DFT results

Ta-Ag-Pt compound TaAg2Pt2 (#8)
functional: r²SCAN-L
formation energy from the elements: -0.22 eV/atom

Sr-Ag-In compound Sr5Ag2In (#69), Ba dopant on a Sr site (9-fold site), 1 out of 20
functional: DFT (PBEsol)
density of states N(E) averaged over approximately EF ± 0.4 eV: 0.817 states/eV per atom